Calculated properties

According to ωB97M-V/SMD//B3LYP-D4, the aqueous cleavage of the B-O bond of BF2-OSi(OH)3 (a cluster model of borosilicate glass) by HO2⁻ (keeping its O-O bond) (3 further explicit waters, etchant at 1 mol/L, associative path) (remark: this method missed its lab check; no saddle was found, so a constrained structure stands in for it) has an electronic energy of the first transition state relative to the separated reactants (B-O forms and 2 H transfers) of -83.2 kJ/mol and an electronic energy of the third transition state relative to the separated reactants (B-O breaks) of -67.2 kJ/mol.
According to PW6B95-D3(BJ)//ωB97X-D3(BJ), the product complex of the gas-phase ligand exchange Pt(CH3)2(cod) + Al(C2H5)3 → Pt(C2H5)(CH3)(cod) + Al(C2H5)2(CH3) (singlet; cod: 1,5-cyclooctadiene) (remark: not checked against measurements) has an enthalpy at 298 K relative to the separated reactants of -70.7 kJ/mol.
At the HSE06 level, Cd on Ga's site next to Zn on Ga's site in wurtzite GaN (P63mc) (charge -1, spin 1/2, about C1 symmetry, nucleus: Ga with 4 N at 1.91 to 1.95 Å, 1.91 Å from the atom with the most spin) shows a quadrupole coupling eQVzz/h of ⁶⁹Ga of -7.05 MHz, a field-gradient asymmetry η of 0.63, a net spin on the atom (in its Voronoi cell) of -0.005 electrons, a net s spin on the atom (in its PAW sphere) of -0.005 electrons, a net p spin on the atom (in its PAW sphere) of -0.010 electrons and a net d spin on the atom (in its PAW sphere) of 0.008 electrons.
According to PBEsol on r²SCAN geometries, a single interstitial Ru atom in a-CaMgSi$_{2}$O$_{6}$ (mean over cells' lowest sites) (remark: not checked against measurements; a learned potential made the glass) has a transition level above valence band (+4/+3) of 0.44 eV, a transition level above valence band (+3/+2) of 1.18 eV, a transition level above valence band (+2/0) of 2.50 eV and a transition level above valence band (0/-1) of 2.72 eV.
At the r²SCAN on HSE06 geometries level, Cl on O's site next to Ta on Zr's site in monoclinic ZrO2 (P21/c) (charge -1, spin 1/2, on the O site with 3 Zr at a mean 2.09 Å, about C1 symmetry, nucleus: Zr with 7 O at 2.07 to 2.30 Å, 3.39 Å from the atom with the most spin) (remark: not checked against measurements; this charge is never the stable one) shows a quadrupole coupling eQVzz/h of ⁹¹Zr of -23.5 MHz.
According to r²SCAN ΔSCF, an In atom (with a share of the trapped electrons; neighbours O at 2.06, 2.10, 2.15 and 2.35 Å; nearest metal In at 2.97 Å; 1.94 Å from the defect) at an O vacancy (charge 0; the missing O was bonded to 4 In; nearest metals In at 1.6 Å, In at 1.9 Å, In at 2.0 Å, In at 2.7 Å and In at 3.6 Å) in amorphous phase of In-Ga-Zn-O with 4:1:1 cation stoichiometry (remark: not checked against measurements; a learned potential made the glass) has a core-level In 3d binding-energy shift (relative to its element's mean in the defect-free film) of 0.23 eV.
According to optB88-vdW//rev-vdW-DF2, the reaction HCOOH* → HCO* + OH* on Ru(10-15) precovered with 1.2 dmpd per nm² (1.69 nm² cell, dmpd: 2,4-dimethylpentadienyl) (remark: the same calculation in rev-vdW-DF2 missed its lab check on clean surfaces' barriers) has an activation barrier from the adsorbed reactant of 0.39 eV and a reverse activation barrier from the separately adsorbed products of 1.31 eV.
According to r²SCAN on HSE06 geometries, a calcium atom occupying a gallium lattice site complexed with an indium atom occupying a gallium lattice site in monoclinic gallium oxide (charge 0, spin 1/2, on the Ga site with 6 O at a mean 2.00 Å and the Ga site with 6 O at a mean 2.00 Å, about C1 symmetry, nucleus: Ga with 6 O at 1.94 to 2.08 Å, 4.39 Å from the atom with the most spin) has a quadrupole coupling eQVzz/h of ⁶⁹Ga of 11.3 MHz and a net spin on the atom (in its Voronoi cell) of 0.000 electrons.
According to HSE06 ΔSCF on r²SCAN+rVV10 geometries, a C atom (bonded to O and 2 C) of intact adsorbed hexafluoroacetylacetone (enol) on HfO$_{2}$(001) (monoclinic, hydroxylated, bridging OH at 7.6 nm⁻²) (coverage 0.95 per nm²) (remark: its lab check passed, but had no case like this; at best metastable, as a reacted form is lower) has a core-level C 1s binding energy (from the vacuum level of the adsorbate-free surface, calibrated to one measured line) of 291.98 eV.
According to PBE0-D3(BJ) on r²SCAN+rVV10 geometries, the reaction Si-CH3 + CH3OH → Si-OCH3 + CH4 of one molecule with one Si-CH3 bond in hydrogenated amorphous silicon carbide (a-SiC:H, 42 at.% H, Si$_{40}$C$_{44}$H$_{60}$ cell) (at one 1.88 Å bond picked as typical, with the attacked Si bonded to 4 C, and the leaving C to 3 H and 1 Si at angles of 106°, 108° and 120° to the bond) (remark: barely checked against measurements; the glass is a bond-switching model; probably about 0.2 eV too low, to judge by coupled cluster on molecules) has a transition-state energy (relative to the free gas and the empty glass) of 2.34 eV and an activation barrier (from the molecule's lowest state beside the bond) of 2.03 eV.
According to HSE06-D3(BJ)//r²SCAN+rVV10, the reaction Mg-O-H* + Ti(OMe)4 → Mg-O-Ti(OMe)3* + MeOH (next cycle's ligand exchange; following O-H* + MgCp2 → O-Mg(C5H5)* + CpH and then O-Mg(C5H5)* + H2O → O-Mg(OH)* + CpH; the grafted Mg is bonded to two O and one OH of the surface) on α-cristobalite SiO$_{2}$(101) with a single-silanol surface concentration of 4.9 × 10¹⁴ cm⁻² (1.63 nm² cell) (remark: r2SCAN+rVV10 missed its lab check on barriers; the starting surface has a lower form) has an activation barrier (from the adsorbed state) of 0.83 eV, a transition-state energy (relative to the separated reactants) of -1.23 eV, a reverse barrier (from the adsorbed products) of 0.47 eV and an overall barrier (largest rise from any state to a later one, desorption included) of 1.14 eV.
At the r²SCAN molecular dynamics level, a recoiling N atom in BN (hexagonal BN structure, bonded to 3 B, 192-atom cell at 0 K, at r2SCAN+rVV10's lattice) (remark: not checked against measurements) shows a mean threshold displacement energy (for any lasting damage, over 6 random directions) of 25.7 eV, a lowest threshold displacement energy (for any lasting damage, of 10 directions tried) of 23.7 eV, a mean threshold displacement energy (for a Frenkel pair, not necessarily of the struck atom, over 6 random directions) of 25.7 eV and a lowest threshold displacement energy (for a Frenkel pair, not necessarily of the struck atom, of 10 directions tried) of 23.7 eV.
At the r²SCAN on r²SCAN+rVV10 geometries level, a Zr atom (in C8H24N4Zr; bonded to 4 N, and to 2 F of the surface) of reacted Zr(NMe2)4 (split into C4H12F2N2Zr (with F2 from the slab, with no bond to the surface) and 2 × C2H6N (on Si)) on silicon (100) surface in the 2×1 reconstruction with one fluorine atom bonded to each dimer atom (coverage 0.85 per nm²) (remark: other products may be lower) shows a Bader charge of Zr (ground state) of 2.51 e, a Bader charge of Zr (with the core hole, counting its charge) of 2.48 e and an adsorbate's gain of Bader electrons with the core hole (which overstates the charge transfer) of 0.34.
According to CCSD(T)//ωB97X-D3(BJ), the gas-phase dissociative electron attachment e⁻ + Mg(OAc)2 → Mg(OAc)⁻ + OAc (remark: not checked against measurements) has a thermochemical threshold energy at 0 K of 4.73 eV.
At the PW6B95-D3(BJ)//ωB97X-D3(BJ) level, the reactant complex of the gas-phase abstraction Ni(Me-amd)2 + OH → Ni(CH3NC(CH2)NCH3)(Me-amd) + H2O (doublet; Me-amd: N,N'-dimethylacetamidinate) (remark: not checked against measurements) shows an enthalpy at 298 K relative to the separated reactants of -150.7 kJ/mol.
At the r²SCAN level, an extra Ag atom in amorphous TiO2 (charge +1, Fermi level at mid-gap, mean over cells' lowest sites) (remark: not checked against measurements; a learned potential made the glass) shows a solution energy (against bulk Ag) of -0.17 eV and a solution energy (against a free Ag atom) of -3.04 eV.
According to ωB97M-V/SMD//B3LYP-D4, F⁻-induced Si–Ge bond scission in the SiGe model cluster Si(GeH$_{3}$)(OH)$_{2}$-GeH$_{3}$ in water (6 further explicit waters, etchant at 1 mol/L, associative path) (remark: this method missed its lab check) has an electronic energy of the reactant complex relative to the separated reactants of -63.3 kJ/mol, an electronic energy of the first transition state relative to the separated reactants (Si-F forms) of -40.9 kJ/mol, an electronic energy of the first intermediate relative to the separated reactants (adduct) of -56.4 kJ/mol, an electronic energy of the second transition state relative to the separated reactants (Si-Ge breaks) of -40.1 kJ/mol, an electronic energy of the second intermediate relative to the separated reactants (with the bond broken and a new group on the center) of -59.2 kJ/mol and an electronic energy of the third transition state relative to the separated reactants (H transfer) of -40.6 kJ/mol.
At the G0W0@ωB97X-D3(BJ)//ωB97X-D3(BJ) level, gaseous Fe(acac)2 (name: bis(acetylacetonato)iron) (remark: not checked against measurements) shows a binding energy of occupied level 13 (counted from the highest, with levels of like energy grouped) of 12.2 eV, a binding energy of occupied level 14 (counted from the highest, with levels of like energy grouped) of 12.5 eV, a binding energy of occupied level 15 (counted from the highest, with levels of like energy grouped) of 12.6 eV, a binding energy of occupied level 16 (counted from the highest, with levels of like energy grouped) of 12.7 eV, a binding energy of occupied level 17 (counted from the highest, with levels of like energy grouped) of 13.1 eV and a binding energy of occupied level 18 (counted from the highest, with levels of like energy grouped) of 13.6 eV.
According to DD-r²SCAN, a tin atom occupying an indium lattice site complexed with a vacant indium site in bixbyite indium oxide (on the In site with 6 O neighbours at a mean 2.18 Å and the In site with 6 O neighbours at a mean 2.19 Å, net spin 2 μB at charge +2 and 1 μB at charge +1) (remark: such values missed their lab check) has a vertical emission energy if radiative (electron capture at charge +2) of 1.19 eV and a vertical photoionization energy (electron release from charge +1) of 3.41 eV.
According to LC-ωPBE-D3(BJ)/SMD//B3LYP-D4, aqueous Si-N scission with HF as the etching species (SiF$_{3}$-NHBH$_{2}$ cluster for SiBN) (3 further explicit waters, etchant at 1 mol/L, associative path) (remark: this method missed its lab check; ωB97M-V's Si-N barriers are far below those from measured etch rates) has a Gibbs energy barrier at 25 °C (largest rise from the reactants or any minimum reached first) of 40.6 kJ/mol and a log10 of the Eyring rate per bond in s⁻¹ (25 °C, 1 mol/L of etchant) of 5.7.
According to r²SCAN+rVV10, a surface O atom (bonded to H and 2 Al, and to Zr of the adsorbate; level with the adsorbate-free surface's top heavy atom) beside the adsorbed product of the step O-H* + O-ZrCl3* → (O)2ZrCl2* + HCl (earlier: ZrCl4 binds at O-H and loses Cl as HCl) on surface-hydroxylated (0001) α-Al$_{2}$O$_{3}$ (areal density of bridging OH = 15.3 nm⁻²) (coverage 0.73 per nm²) (remark: the product may have lower forms) has a bond length O-Zr (to the adsorbate) of 2.23 Å.
According to harmonic transition-state theory on optB88-vdW//rev-vdW-DF2, the reaction Ir(MeCp)(cod)* → Ir(cyclo[C(CH2)CHCHCHCH])(cod)* + H* on Ir(100) (cod: 1,5-cyclooctadiene) (remark: the same calculation in rev-vdW-DF2 missed its lab check on barriers; an adsorbate's ring lies on the surface, and has nearly left its metal) has a log10 of the backward rate constant in s⁻¹ (300 °C, per site at unit coverages) of -20.4.
At the RPBE//rev-vdW-DF2 level, cyclo[C(CH$_{2}$CH$_{3}$)(SiCl)CHCHCHCH](ads) on CoSi$_{2}$(110), Co/Si-terminated (remark: the same calculation in rev-vdW-DF2 missed its lab check) shows a formation energy (against CH4(g), SiH4(g), HCl(g) and H2(g)) of 7.33 eV.
At the DD-r²SCAN level, a substitutional cadmium dopant in cubic diamond (carbon) (net spin 2 μB at charge 0 and 1 μB at charge -1) (remark: such values missed their lab check) shows a relaxation energy (charge 0, from the geometry of charge -1) of 0.12 eV, a Huang Rhys factor (charge 0, from the geometry of charge -1) of 2.4, an effective phonon energy (charge 0, along the 0/-1 configuration coordinate) of 51 meV, a relaxation energy (charge -1, from the geometry of charge 0) of 0.13 eV, a Huang Rhys factor (charge -1, from the geometry of charge 0) of 2.4 and an effective phonon energy (charge -1, along the 0/-1 configuration coordinate) of 54 meV.
According to ωB97M-V/SMD//B3LYP-D4, the aqueous cleavage of the Si-N bond of Si(OH)3-NH2 (a cluster model of silicon nitride) by H3PO4 (6 further explicit waters, etchant at 1 mol/L, associative path) (remark: this method missed its lab check) has an electronic energy of the reactant complex relative to the separated reactants of -80.7 kJ/mol, an electronic energy of the intermediate relative to the separated reactants (adduct) of -108.5 kJ/mol, an electronic energy of the second transition state relative to the separated reactants (Si-N breaks) of -71.4 kJ/mol and an electronic energy of the product complex relative to the separated reactants of -143.9 kJ/mol.
At the LAK on r²SCAN geometries level, a Zn atom (bonded to 4 O; to 5 O without the defect; 3.58 Å from the defect) at interstitial H (charge +1; as a hydroxyl; nearest metals Zn at 2.4 Å, Ga at 2.4 Å, In at 2.4 Å, Zn at 2.6 Å and In at 2.7 Å) in amorphous In-Ga-Zn oxide (In:Ga:Zn = 2:1:3) (remark: such values missed their lab check; a learned potential made the glass; includes a lasting rearrangement of the glass) shows a quadrupole coupling C_Q of ⁶⁷Zn of 26.1 MHz.
According to r²SCAN, N_O close to the SiO$_{2}$–Si$_{3}$N$_{4}$ interface (0.3 Å into the amorphous Si3N4 from interface 2, at a site bonded to 2 Si) (remark: one site in one model; the glass itself may hold the carrier; the same calculation in HSE06 missed its lab check) has a transition level above valence band of amorphous Si3N4 (0/-1) of 0.91 eV.
According to ωB97M-V/SMD//B3LYP-D4, the aqueous cleavage of the Si-Si bond of Si(SiH3)3-SiH3 (a cluster model of silicon) by F⁻ with NH4⁺ (3 further explicit waters, etchant at 1 mol/L, its parts already together, direct path with no adduct) (remark: this method missed its lab check; the change with temperature is unreliable) has a Gibbs energy barrier at 80 °C (largest rise from the reactants or any minimum reached first) of 139.9 kJ/mol and a log10 of the Eyring rate per bond in s⁻¹ (80 °C, 1 mol/L of preassociated etchant) of -7.8.
According to DD-PBE0, interstitial Cl in amorphous In-Ga-Zn oxide (In:Ga:Zn = 2:3:1) (at a site where it rests at charge -1 as a chloride ion, with Cl bonded to In at 2.57 Å, In at 2.65 Å, In at 2.76 Å, Fermi level at the conduction band minimum, against ½Cl2) (remark: a learned potential made the glass; not checked against measurements; one site in one model) has a formation energy (charge -1) of -1.36 eV.
According to HSE06, a C vacancy near the SiO$_{2}$ interface on both polar faces of 4H-SiC (model 3) (1.2 Å into the 4H-SiC from interface 1, the Si face, (0001), of 4H-SiC against SiO2, at a site bonded to 4 Si) (remark: one site in one model; this method missed its lab check) has an isotropic Si-29 hyperfine coupling of the atom with the most spin (charge state -1) of -543.5 MHz.
According to r²SCAN+rVV10, antipolar orthorhombic (Pbca) HfO$_{2}$ doped with 6.25 cat.% Gd, charge-compensated by oxygen vacancies on 1.56% of the O sites (clamped to the polar phase's (001) plane at -3% biaxial strain, in its own lowest orientation, one quasi-random Hf30Gd2O63 cell) (remark: not checked against measurements) has a shortest edge of the pseudocubic cell of 4.885 Å, a middle edge of the pseudocubic cell of 5.093 Å and a longest edge of the pseudocubic cell of 5.293 Å.
At the HSE06 on r²SCAN+rVV10 geometries level, Al$_{0.67}$Sc$_{0.33}$N:Zn,Hf (2.08 and 2.08 cat%, respectively), layered hexagonal structure with the layers fixed flat (stress-free, one quasi-random Al30Sc16HfZnN48 cell) (remark: not checked against measurements) shows a highest filled level relative to the wurtzite phase's (aligned at the anions) of 0.98 eV and a lowest empty level relative to the wurtzite phase's (aligned at the anions) of -0.56 eV.